Calculated properties

crystal	space group	system	method	result
BaZnAsF	#129	(114) slab	r2SCAN	surface energy 0.6 J/m²
Ba3SnN	P4/mmm	no spin	r2SCAN	formation energy -0.7 eV per atom
TiTeSe	#156	-	r2SCAN+rVV10	bulk modulus 33 GPa
Pb₇ZnGa₁₆Te₁₆Se₁₆	#1	-	PBEsol	bulk modulus 29 GPa
Ca₂Pd₆Sb	#12	(001) slab	r2SCAN	work function 3.9 eV
Te2SeO7	Pmn21	(120) surface	r2SCAN	surface energy 0.3 J/m²
VCl₃·6H₂O	#167	-	HSE06	calculated least direct gap 3.69 eV
Ba₂Cd	#139	-	r2SCAN+rVV10	barrier to sliding 7.40 meV/Å²; barrier to sliding, at the harder gap if there are two 7.40 meV/Å²
Zr₈C₃N₂	#12	-	r2SCAN	elongation of the equilibrium shape 1.01; flatness of the equilibrium shape 1.028; share of the equilibrium shape on its main form of face 48 %; mean surface energy of the equilibrium shape 1.90 J/m²; formation energy of a 5 nm particle -0.885 eV per atom; sphericity of the equilibrium shape 0.87
CaSn₂O₄	#74	-	r2SCAN	shear modulus 19 GPa; Young's modulus 53 GPa
Nb₁₀C₇	#12	(151) slab	r2SCAN	work function 3.8 eV
Ca2Pt2Ga	C2/c	-	LDA	density 8.98 g/cm³; energy above competing phases -46 meV/atom; states at Fermi level 0.32 per eV per atom
MoNCl3	P-1	-	r2SCAN+D4	barrier to sliding 3.47 meV/Å²; barrier to sliding, at the harder gap if there are two 3.47 meV/Å²
Ag₂CdSiTeS₃	#8	-	HSE06	calculated least direct gap 1.72 eV
Bi24RuTe23Se24	Cm	(001) surface	r2SCAN+rVV10	surface energy 0.3 J/m²
Na₂HgSiSe₄	#121	(100) slab	r2SCAN+rVV10	ionization potential 5.8 eV